DFT results

compound & case & method & result \\
\hline
gaseous PCl5 & name: phosphorus pentachloride & ωB97X-D3(BJ) & Hirshfeld charge on the P atom 0.32 e; least positive Hirshfeld charge on one Cl atom -0.14 e; most positive Hirshfeld charge on one Cl atom -0.01 e \\
gaseous P(NH2)2 & name: diamidophosphorus & ωB97X-D3(BJ) & Hirshfeld charge on the P atom 0.07 e; Hirshfeld charge on each amido ligand -0.04 e; Hirshfeld spin population on the P atom 0.74; Hirshfeld spin population on each amido ligand 0.13 \\
gaseous PO2Cl⁺ & doublet, cation of: chlorodioxophosphorus & ωB97X-D3(BJ) & Hirshfeld charge on the P atom 0.76 e; least positive Hirshfeld charge on one O atom -0.15 e; most positive Hirshfeld charge on one O atom 0.06 e; Hirshfeld charge on the Cl atom 0.33 e; Hirshfeld spin population on the P atom 0.03; lowest Hirshfeld spin population on one O atom 0.08 \\
gaseous P(OH)⁻ & doublet, anion of: hydroxophosphorus & ωB97X-D3(BJ) & Hirshfeld charge on the P atom -0.75 e; Hirshfeld charge on the hydroxo ligand -0.25 e; Hirshfeld spin population on the P atom 0.89; Hirshfeld spin population on the hydroxo ligand 0.11 \\
gaseous POF⁺ & doublet, cation of: fluorooxophosphorus & ωB97X-D3(BJ) & Hirshfeld charge on the P atom 0.97 e; Hirshfeld charge on the O atom -0.04 e; Hirshfeld charge on the F atom 0.06 e; Hirshfeld spin population on the P atom 0.48; Hirshfeld spin population on the O atom 0.41; Hirshfeld spin population on the F atom 0.11 \\
gaseous PF2Cl⁻ & doublet, anion of: chlorodifluorophosphine & ωB97X-D3(BJ) & Hirshfeld charge on the P atom 0.09 e; least positive Hirshfeld charge on one F atom -0.27 e; most positive Hirshfeld charge on one F atom -0.19 e; Hirshfeld charge on the Cl atom -0.63 e; Hirshfeld spin population on the P atom 0.81; lowest Hirshfeld spin population on one F atom 0.07 \\
gaseous PMe3 & name: trimethylphosphine & ωB97X-D3(BJ) & Hirshfeld charge on the P atom 0.09 e; Hirshfeld charge on each methyl ligand -0.03 e \\
gaseous PHCl2 & name: dichlorophosphine & ωB97X-D3(BJ) & Hirshfeld charge on the P atom 0.18 e; Hirshfeld charge on the H atom 0.00 e; Hirshfeld charge on each Cl atom -0.09 e \\
gaseous POCl⁻ & doublet, anion of: chlorooxophosphorus & ωB97X-D3(BJ) & Hirshfeld charge on the P atom -0.12 e; Hirshfeld charge on the O atom -0.48 e; Hirshfeld charge on the Cl atom -0.41 e; Hirshfeld spin population on the P atom 0.71; Hirshfeld spin population on the O atom 0.23; Hirshfeld spin population on the Cl atom 0.06 \\
gaseous PH2Br & name: bromophosphine & ωB97X-D3(BJ) & Hirshfeld charge on the P atom 0.10 e; Hirshfeld charge on each H atom 0.00 e; Hirshfeld charge on the Br atom -0.10 e \\